Calculated properties

Calculations on Pb substituting for Sb in Zr5RuSb3 [P63/mcm] (1 in 12) with GGA-PBEsol yield a density of states within about 0.4 eV of the Fermi level of 0.711 states/eV per atom.
Calculations on Hf2P5Ti2 [C2/m, #12] with r²SCAN yield a density of states within about 0.4 eV of the Fermi level of 0.341 states/eV per atom and an energy of mixing from Ti4P5 and Hf4P5 in the I4/m structure of 21.46 meV/atom.
Calculations on Ni2ScZn10 [P-1, #2] with GGA-PBEsol yield a density of states within about 0.4 eV of the Fermi level of 0.434 states/eV per atom.
With HSE, we obtain for lead replacing germanium (site 1 of 3) in Ge4Ir3La2Mg [C222, #21] (sublattice concentration 1/12) a density of states within about 0.4 eV of the Fermi level of 0.439 states/eV per atom.
Calculations on Au4InZn3 [P4/mmm, #123] with HSE yield a density of states within about 0.4 eV of the Fermi level of 0.201 states/eV per atom.
Calculations on neutral interstitial aluminum in Al3Ge2NiSr3 [P31m, #157] (27-atom supercell) with r²SCAN yield a density of states within about 0.4 eV of the Fermi level of 0.279 states/eV per atom.
With PBEsol+D3(BJ), we obtain for CaSi3Zn4 [P4/mmm, #123] a density of states within about 0.4 eV of the Fermi level of 0.203 states/eV per atom.
Calculations on the neutral iridium vacancy in Au3Hf3Ir2 [P-62m, #189] (24-atom supercell) with HSEsol yield a density of states within about 0.4 eV of the Fermi level of 0.421 states/eV per atom.
With GGA-PBEsol, we obtain for a neutral niobium antisite on the rhodium site (site 2 of 2) in HfNbRh6 [P4/mmm, #123] (32-atom supercell) a density of states within about 0.4 eV of the Fermi level of 0.722 states/eV per atom.
Calculations on sulfur replacing arsenic (site 1 of 2) in As3In4N [Amm2, #38] (sublattice concentration 1/12) with HSE yield a density of states within about 0.4 eV of the Fermi level of 0.067 states/eV per atom.
With AM05, we obtain for the neutral rhodium vacancy in AuMg2Rh [P4/mmm, #123] (32-atom supercell) a density of states within about 0.4 eV of the Fermi level of 0.317 states/eV per atom.
With r²SCAN, we obtain for the neutral tungsten vacancy in BCrW [Immm, #71] (30-atom supercell) a density of states within about 0.4 eV of the Fermi level of 0.500 states/eV per atom.
Calculations on Ga substituting for Pt in RhPtCu2 [P4/mmm] (1 in 8) with TASK yield a density of states within about 0.4 eV of the Fermi level of 1.137 states/eV per atom.
With r2SCAN+SOC, we obtain for magnesium replacing strontium in BaCa3Sr2 [P4/mmm, #123] (sublattice concentration 1/8) a density of states within about 0.4 eV of the Fermi level of 1.354 states/eV per atom.
Calculations on Au substituting for Ni (next to 4 Fe, 4 Ni and 4 Pt) in MnFe2Pt2Ni5 [P4/mmm] (20% Au) with LDA yield a density of states within about 0.4 eV of the Fermi level of 1.315 states/eV per atom, a spin polarisation near the Fermi level of -15.56 %, a net spin moment of the cell of 7.833 μB and a largest spin moment on one atom of 2.673 μB.
With r2SCAN+rVV10, we obtain for chromium replacing nickel in infinite-layer LaNiO2 (sublattice concentration 1/8) a density of states within about 0.4 eV of the Fermi level of 0.089 states/eV per atom, a spin polarisation near the Fermi level of -36.13 %, a net spin moment of the cell of 2.361 μB and a largest spin moment on one atom of 2.732 μB.
Calculations on the neutral rubidium vacancy in AgF6PdRb2 [I4/mmm, #139] (30-atom supercell) with r²SCAN yield a density of states within about 0.4 eV of the Fermi level of 0.295 states/eV per atom.
Calculations on Co4Cu2PdPt [P4/mmm, #123] with r²SCAN yield a density of states within about 0.4 eV of the Fermi level of 0.821 states/eV per atom, a spin polarisation near the Fermi level of -68.30 % and a largest spin moment on one atom of 2.078 μB.
With r2SCAN+SOC, we obtain for cadmium replacing indium (10-fold site) in BaIn9Ir2 [P6/mmm, #191] (sublattice concentration 1/18) a density of states within about 0.4 eV of the Fermi level of 0.206 states/eV per atom.
Calculations on Al3V2 [P4132, #213] with HSEsol yield a density of states within about 0.4 eV of the Fermi level of 0.476 states/eV per atom.
With GGA-PBEsol, we obtain for P substituting for S (next to 2 La and 4 Y) in La3Y5S8 [R-3m] (1 in 16) a density of states within about 0.4 eV of the Fermi level of 0.466 states/eV per atom.
Calculations on nitrogen replacing sulfur (site 2 of 7) in Mo2Nb2S7Se [Pm, #6] (sublattice concentration 1/14) with HSE06+D3(BJ) yield a density of states within about 0.4 eV of the Fermi level of 0.270 states/eV per atom.
With GGA-PBEsol, we obtain for Ca10PbSb5 [Amm2] (middle pair) (remark: doubtful: the average over energy may be far from the value at the Fermi level itself, and can even change the other way) a density of states within about 0.4 eV of the Fermi level of 0.294 states/eV per atom.
With r²SCAN, we obtain for N3Ti2V [P21/m, #11] a density of states within about 0.4 eV of the Fermi level of 0.491 states/eV per atom.
With LDA, we obtain for the neutral germanium vacancy (site 2 of 6) in CGe2Si [Pm, #6] (24-atom supercell) a density of states within about 0.4 eV of the Fermi level of 0.155 states/eV per atom.
Calculations on zinc replacing aluminum (site 2 of 4) in Al4Co2Ni3Ti [P4mm, #99] (5% Zn substitution) with r²SCAN yield a density of states within about 0.4 eV of the Fermi level of 0.530 states/eV per atom, a spin polarisation near the Fermi level of 10.38 %, a net spin moment of the cell of 3.636 μB and a largest spin moment on one atom of 0.487 μB.
Calculations on In6Ti5 [Immm, #71] with r²SCAN yield a density of states within about 0.4 eV of the Fermi level of 0.749 states/eV per atom.
Calculations on Al16Pt7Ti6 [Fm-3m, #225] with HISS yield a density of states within about 0.4 eV of the Fermi level of 0.216 states/eV per atom.
With vdW-DF2, we obtain for BaBiCa [P4/nmm, #129] a density of states within about 0.4 eV of the Fermi level of 1.186 states/eV per atom.
With MS-B86bl, we obtain for neutral interstitial sulfur in SSc6Se5 [C2/m, #12] (36-atom supercell) a density of states within about 0.4 eV of the Fermi level of 0.405 states/eV per atom.
Calculations on NiTa [P4/nmm, #129] with GGA-PBEsol yield a density of states within about 0.4 eV of the Fermi level of 0.550 states/eV per atom.
Calculations on CuLaO3 [Imma, #74] with GGA-PBEsol yield a density of states within about 0.4 eV of the Fermi level of 0.263 states/eV per atom.